First-principles data

r2SCAN+rVV10 predicts that Cs2PdI2Cl4 [I4/mmm] has a mean Bader basin volume (Cs) of 37.3 Å³, a mean Bader basin volume (Pd) of 15.4 Å³, a mean Bader basin volume (I) of 40.2 Å³ and a mean Bader basin volume (Cl) of 29.4 Å³.